Computed values

Within r2SCAN meta-GGA, FeCo₁₄Ge (P4/mmm) is found to have a field gradient Vzz (Fe) of 0.18 ×10²¹ V/m², a field gradient's asymmetry (Fe) of 0.00, a field gradient Vzz (Ge) of 0.89 ×10²¹ V/m², a field gradient's asymmetry (Ge) of 0.00, a quadrupole coupling size (Ge) of 4.20 MHz and a highest NQR line (Ge) of 0.701 MHz.